DFT results

gaseous RhH(PF3)4, name: hydridotetrakis(trifluorophosphine)rhodium by ωB97X-D3(BJ) -> θ_max(P–Rh–P) 119 °